Computed values

Task: estimate the vdW-DF-C09 result for Zn4SnS5 (space group #166).
Answer: volume 17.6 Å³/atom

Q: What does r²SCAN give for Mn6NiBi2 (space group #189) (-2% biaxial strain in the (10-10) plane)?
A: The volume is 18.4 Å³/atom.

Q: What does r²SCAN give for BaPd4O8 (space group #166)?
A: The volume is 16.0 Å³/atom.

Task: estimate the MS1 result for NaFeF6 (space group #148).
Answer: volume 12.5 Å³/atom

Task: estimate the r²SCAN result for Ca3Ag2Ga (space group #123).
Answer: volume 24.8 Å³/atom

Q: What does HSE give for TlAsP2S6 (space group #4)?
A: The volume is 27.2 Å³/atom.

Task: estimate the r²SCAN result for Ba2WTiO6 (space group #225).
Answer: volume 13.0 Å³/atom

Task: estimate the GGA-PBEsol result for Nb2VN3 (space group Cm).
Answer: volume 9.8 Å³/atom

Task: estimate the r²SCAN result for Ti8Ir (space group #139).
Answer: volume 16.5 Å³/atom

Q: What does GGA-PBEsol give for BeAg2HfS4 (space group #121)?
A: The volume is 20.4 Å³/atom.

Task: estimate the r2SCAN+D3(BJ) result for CH6F6N3As (space group #166) (at 6 GPa).
Answer: volume 7.9 Å³/atom

Q: What does GGA-PBEsol give for Sn5Zn2Se3Te4 (space group #44)?
A: The volume is 26.7 Å³/atom.

Q: What does PET-OMAD-S (machine-learned potential) give for CaLaY2Te4 (space group #10) (+1.6% uniaxial strain along [001])?
A: The volume is 29.7 Å³/atom.

Q: What does r²SCAN give for Ti6C3N2 (space group #12) (-3% biaxial strain in the (010) plane)?
A: The volume is 10.3 Å³/atom.

Q: What does r²SCAN give for Mg3ZnO4 (space group R-3m)?
A: The volume is 9.4 Å³/atom.

Task: estimate the r²SCAN result for LiAgAlInS4 (space group #82).
Answer: volume 22.0 Å³/atom